Computed values

Calculations on a neutral F vacancy defect (site 3 of 3) in FrY2F7 [Cmmm] (simulation box of 30 atoms) with DD-RSH-CAM yield a calculated widest gap near the Fermi level of 7.903 eV, a calculated gap between filled and empty levels of 3.396 eV, a net spin moment of the cell of 1 μB and a largest spin moment on one atom of 0.055 μB.